| formula | space group | case | theory | remark | result |
|---|---|---|---|---|---|
| TiPt4S3Se7 | #156 | point defect Se_Pt^{0} (site 1 of 4), 45-atom cell, from the pure elements | MACE-MPA-0 (machine-learned potential) | doubtful: it includes the strain energy of another functional's geometry | E_f 1.89 eV |
| Mg2Pb3S3Se2(11-20) | #166 | 6.0 Å film | PBEsol | - | surface energy per unit area 0.61 J/m^2 |
| CdZn3O4 | P21 | As substituting for O (site 1 of 4), 1 in 16 | r²SCAN | - | total spin moment per cell 1 μ_B; maximum atom-resolved spin moment 0.295 μ_B |
| Sr2LaTaO6 | C2/m | - | MACE-MPA-0+D3(BJ) (machine-learned potential) | - | ΔE_f -3.34 eV/atom |
| Ti5O2(001) | #15 | 13.4 Å film | SOGGA | - | calculated band-gap energy 0.00 eV |
| TaMo6(11-20) | #148 | 17.6 Å film | r²SCAN | - | N(E) within ~0.2 eV of E_F 0.680 states/eV per atom |
| KNaNb2S6 | #8 | - | HSE06 | - | calculated band-gap energy 0.31 eV |
| Sc4Li2Al3Ga | #38 | - | WC | - | N(E) within ~0.4 eV of E_F 0.773 states/eV per atom |